monoclinic Al$_3$CrO$_6$ (space group Pc), temp. 300 K / r2SCAN+U / lattice thermal conductivity (a) 29 W/(m K) / lattice thermal conductivity (b) 25 W/(m K) / lattice thermal conductivity (c) 25 W/(m K)
Ag2In2SiS6 (space group Cc), at 300 K / r2SCAN / lattice thermal conductivity 0.62 W/(m K) / isotopically pure lattice thermal conductivity 0.62 W/(m K) / lattice thermal conductivity in 100 nm grains 0.44 W/(m K) / lattice thermal diffusivity 0.38 mm²/s / isochoric heat capacity 1.61 MJ/(m³ K) / heat capacity weighted anharmonic linewidth percent of frequency 5.1
α-O$_2$Pb (space group Pbcn), temp. 600 K / r2SCAN / lattice thermal conductivity (a) 4.8 W/(m K) / lattice thermal conductivity (b) 3.2 W/(m K) / lattice thermal conductivity (c) 4.4 W/(m K)
trigonal Al$_2$CaO$_8$Si$_2$ (space group P-3c1), temp. 300 K / r2SCAN / lattice thermal conductivity 9.4 W/(m K) / isotopically pure lattice thermal conductivity 9.5 W/(m K) / lattice thermal conductivity in 100 nm grains 6.8 W/(m K) / lattice thermal diffusivity 4.6 mm²/s / isochoric heat capacity 2.07 MJ/(m³ K) / heat capacity weighted anharmonic linewidth percent of frequency 1.0 [measured: Al2CaO8Si2 (anorthite, P-1): thermal conductivity 1.68 W/(m K) (295 K)]